Computed values

ordered Sn0.25Si0.75C in P-43m, #215 | WC (remark: doubtful: it includes the strain energy of another functional's geometry) | ΔE_mix vs. F-43m SiC and F-43m SnC 90.06 meV/atom